Computed values

formula, symmetry, method, volume [Å³/atom]
Lu2BiAsO8, C2, PET-OMat-S (machine-learned potential), 12